Calculated properties

Compound & Theory & Remark & Electron injection barrier [eV] & Hole injection barrier [eV] \\
\hline
P-3m1 PtSe2(0001) on P63/m Si3N4(0001) & r2SCAN+rVV10 with HSE06 band edges & this method failed a lab check: a barrier's change between two metals on one substrate & 5.05 & 0.741 \\